First-principles data

Formula, Symmetry, Case, Theory, Remark, ΔE_sub [eV]
delta′-NbN, P63/mmc, "Pt substituting for Nb, 1 in 18", TM, doubtful: it includes the strain energy of another functional's geometry, 5.26